DFT results

| compound | space group | theory | result |
|---|---|---|---|
| tetragonal Au2PtZn | P4/mmm, tetragonal | r2SCAN | plasma energy 5.07 eV; r.m.s. Fermi speed 9.65 ×10⁵ m/s; bulk resistivity × electron mean free path 19.3 ×10⁻¹⁶ Ω m²; ħω_p,min 3.73 eV; maximum plasma frequency 5.62 eV; figure of merit ρλ along the optimal transport axis 15.8 ×10⁻¹⁶ Ω m² |
| Tl2CdU2Se6 | C2/m | r²SCAN+rVV10 | formation energy -1.1 eV atom⁻¹ |